{"formula": "bare TiN(100) surface", "case": "MoO2Cl2 adsorbed on a full inhibitor layer of octylphosphonic acid (bound by OctPO3H2 → PC8H18O3* + ½ H2; 5.0 per nm²), less one molecule per cell,, slab cell with a surface area of 1.78 nm²", "xc": "rev-vdW-DF2//r2SCAN+rVV10", "remark": "not checked against measurements; its electronic state is in doubt", "molecular adsorption energy (negative if bound) [eV]": -0.71}
{"formula": "amorphous HfO2 with 6.7 OH per nm²", "case": "tris(methylcyclopentadienyl)yttrium adsorbed, 1.19 nm² cell", "xc": "r2SCAN+rVV10", "remark": "not checked against measurements; crowded by its periodic images; one patch of a glass that a learned potential made", "molecular adsorption energy (negative if bound) [eV]": -1.64}
{"formula": "W(110) (clean surface)", "case": "tetrakis(dimethylamido)hafnium adsorbed on a full inhibitor layer of dichlorodimethylsilane (bound by SiMe2Cl2 → SiC2H6* + 2 Cl*; 2.0 per nm²), less one molecule per cell,, slab cell with a surface area of 1.48 nm²", "xc": "r2SCAN+rVV10", "remark": "not checked against measurements", "molecular adsorption energy (negative if bound) [eV]": -1.10}
{"formula": "dried amorphous SiO2 surface exposing strained Si sites (free OH density 1.4 nm⁻²)", "case": "bis(ethylcyclopentadienyl)ruthenium adsorbed on a full inhibitor layer of aniline (bound by aniline → C6H6N* + H*; 1.4 per nm²), less one molecule per cell,, slab cell with a surface area of 1.45 nm²", "xc": "HSE06-D3(BJ)//r2SCAN+rVV10", "remark": "not checked against measurements; crowded by its periodic images; one patch of a glass that a learned potential made; the slab has a lower form", "molecular adsorption energy (negative if bound) [eV]": -1.24}
{"formula": "(0001) face of ruthenium with atomic oxygen adsorbed in one of every four hcp hollows (2×2 periodicity)", "case": "MoO2Cl2 adsorbed on a full inhibitor layer of (dimethylamino)trimethylsilane (bound by SiMe3(NMe2) → SiC3H9* + C2H6N*; 1.1 per nm²), less one molecule per cell,, slab cell with a surface area of 1.76 nm²", "xc": "r2SCAN+rVV10", "remark": "not checked against measurements", "molecular adsorption energy (negative if bound) [eV]": -2.56}
{"formula": "Cu(111) (clean surface)", "case": "Si(NCO)4 adsorbed, slab cell with a surface area of 0.88 nm²", "xc": "RPBE//r2SCAN+rVV10", "remark": "not checked against measurements", "molecular adsorption energy (negative if bound) [eV]": 0.54}
{"formula": "Mo(110) (clean surface)", "case": "Mo(CO)6 adsorbed on a full inhibitor layer of acetic acid (bound by AcOH → C2H3O* + O* + ½ H2; 3.9 per nm²), slab cell with a surface area of 1.54 nm²", "xc": "r2SCAN+rVV10", "remark": "not checked against measurements", "molecular adsorption energy (negative if bound) [eV]": -0.58}